crystal	symmetry	theory	result
Na4CdOF4	I4/mmm, no. 139	HSE06	computed band gap 1.56 eV
Ti2CrAl5	P4/mmm, no. 123	PBEsol	crystal density 3.98 g/cm3; energy relative to the most stable decomposition products 24 meV atom⁻¹; electronic DOS g(EF) 0.31 per eV per atom
Bi3GaSe6	C2, no. 5	r²SCAN+rVV10	magnetic moment 0.00 μB per atom
Mg4Mn3Ga3	Pmma, no. 51	r2SCAN	maximum atomic magnetic moment μ_max 3.56 Bohr magnetons; magnetic polarization J 0.00 T; Fermi-level spin polarization magnitude 0.00 %; E(lowest non-FM order) − E(FM) -47 meV per magnetic atom